{"formula": "amorphous Hf2Si2O5N2 network", "case": "reaction Hf-O + H2 → Hf-H + H-O of one molecule with one Hf-O bond, for cleavage of one typical 2.33 Å bond between the attacked Hf center with 5 O and 2 N ligands and a leaving O shared by 1 Si and 2 Hf at 87 and 108 degrees to that bond", "xc": "r2SCAN+rVV10", "remark": "this method missed its lab check on reaction energies; a learned potential made the glass; other bonds change too; the search is unsure in glasses with a metal; the attacked bond doesn't fully break", "ΔGr (T = 25 °C, pi = 1 bar for every gas) [eV]": 1.70, "ΔGr (T = 400 °C, pi = 1 bar for every gas) [eV]": 2.20, "ΔGr (T = 900 °C, pi = 1 bar for every gas) [eV]": 2.88}
{"formula": "amorphous InGaZnO4 network", "case": "reaction Ga-O + H2O → Ga-OH + H-O of one molecule with one Ga-O bond, at one 2.13 Å bond picked for a low transition state, with the attacked Ga bonded to 5 O, and the leaving O to 2 Zn, 1 In and 1 Ga at angles of 93°, 121° and 129° to the bond", "xc": "r2SCAN+rVV10", "remark": "this method missed its lab check on reaction energies; a learned potential made the glass; other bonds change too; the search is unsure in glasses with a metal; the molecule falls apart with no barrier", "ΔGr (T = 25 °C, pi = 1 bar for every gas) [eV]": 0.14, "ΔGr (T = 400 °C, pi = 1 bar for every gas) [eV]": 0.83, "ΔGr (T = 900 °C, pi = 1 bar for every gas) [eV]": 1.72}